DFT results

CsC4N3 [P-1] was studied in AM05, where its reciprocal of the direction-averaged inverse hole effective mass equals 3.823 m_0.
Ba2AlNbO6 [P4/mmm] was studied in MACE-MPA-0 (machine-learned potential), where its modulus of rigidity (Hill average) equals 92.07 GPa, its Young's modulus E in the Hill approximation equals 227.7 GPa, its Poisson's ratio (Voigt–Reuss–Hill average) equals 0.236, its polycrystalline longitudinal elastic wave velocity vl equals 6.628 km s⁻¹, its speed of sound (shear waves, polycrystal) equals 3.894 km s⁻¹ and its Debye temperature ΘD from the average sound velocity equals 540.8 K.
AgIn2 [R-3m] was studied in PBEsol, where its density of states N(E) averaged over approximately EF ± 0.2 eV equals 0.392 states/eV per atom and its Fermi-surface average of vF equals 11.37 10⁵ m/s.
Sc2O2S [P-3m1] was studied in PBEsol, where its Debye temperature ΘD from the average sound velocity equals 629.8 K.
RbGeSbI6 [P312] was studied in HSE06, where its calculated minimum direct energy gap equals 3.056 eV.
Within DD-r²SCANH, LaTeCl [Pnma] is found to have a calculated minimum direct energy gap of 1.915 eV.
Within MGGAC, ScZr2MgN [P4/mmm] is found to have a density of states N(E) averaged over approximately EF ± 0.2 eV of 0.431 states/eV per atom.
RhPd5 [P4/mmm] (ε_biax = -1% in the (100) plane) was studied in HSE06, where its density of states N(E) averaged over approximately EF ± 0.2 eV equals 1.034 states/eV per atom, its strain energy equals 2.634 meV per atom and its mean in-plane stress σ∥ (positive = tensile) equals -2.608 GPa.
Within r²SCAN+D3(BJ)-ATM, Cd5HgSe2Te4 [C2] is found to have a cell volume per atom of 33 Å^3/atom.
BaCuAs [P-6m2] (using the BaCuP cell parameters) was studied in LDA, where its density of states N(E) averaged over approximately EF ± 0.2 eV equals 0.360 states/eV per atom and its Fermi-surface average of vF equals 2.467 10⁵ m/s.
Li2TlGaSe4 [I-4] was studied in PBEsol, where its electron effective mass m* equals 0.21 m_0.
Within SevenNet-l3i5 (machine-learned potential), SrMg2Pt [R3m] is found to have a modulus of rigidity (Hill average) of 14.85 GPa, a Young's modulus E in the Hill approximation of 39.81 GPa, an elastic stiffness coefficient c11 of 69.67 GPa, an elastic stiffness coefficient c12 of 38.97 GPa, an elastic stiffness coefficient c13 of 27.42 GPa and an elastic stiffness coefficient c33 of 53.83 GPa.
Within rSCAN, BaInBi [P3m1] is found to have an electron effective mass m* of 0.18 m_0.
Within GLLB-SC, MgZnSe2 [R3m] (+3% biaxial strain in the (0001) plane, other dimensions held) is found to have a calculated band-gap energy of 2.5 eV.
CuAu2PdIn [P3m1] was studied in r2SCAN (remark: doubtful: this method may have relaxed the cell to another structure than the given one), where its min. optical phonon freq. at Γ (imag. as negative) equals 53.24 cm-1.
InAl2P2Sb [I-4m2] (under 2 GPa) was studied in r2SCAN, where its lattice parameter a equals 4.093 Å, its c-axis length equals 17.42 Å, its mass per unit volume equals 4.012 g/cm³, its mean nearest-neighbour distance equals 2.454 Å, its shortest In–X distance (X in the first shell) equals 2.539 Å and its distance from indium to the furthest atom in its first coordination sphere equals 2.539 Å.
Within r2SCAN, Rb2KWS4 [I-42m] is found to have a density of states N(E) averaged over approximately EF ± 0.4 eV of 0.562 states/eV per atom and a maximum phonon frequency at Γ (simulation cell) of 430.1 cm-1.
ScInN2 [R-3m] was studied in PBEsol (remark: without LO-TO splitting), where its ω_max(Γ) equals 582 cm-1.
Rb2AgIrCl6 [P-3m1] was studied in SCAN (remark: doubtful: it includes the strain energy of another functional's geometry), where its formation energy from the elements equals -1.3 eV per atom.
Within r2SCAN, KTlI2 [R3m] is found to have a min. optical phonon freq. at Γ (imag. as negative) of 39.85 cm-1, a direction-averaged optical dielectric constant of 3.665, an isotropically averaged refractive index n(λ → ∞) of 1.914 and an optical birefringence (extraordinary minus ordinary) of -0.006.
Within SG4, ScTeSe [Cm] is found to have a cell volume per atom of 23 Å^3/atom.
Mg2AuRh [P4/mmm] was studied in PET-OMAD-S (machine-learned potential), where its bulk modulus B0 equals 108 GPa.
Within PBEsol, OsPt5 [Cmmm] is found to have a density of states N(E) averaged over approximately EF ± 0.2 eV of 1.292 states/eV per atom.
InGa2Te2 [Cm] was studied in HSE06, where its cell volume per atom equals 27 Å^3/atom.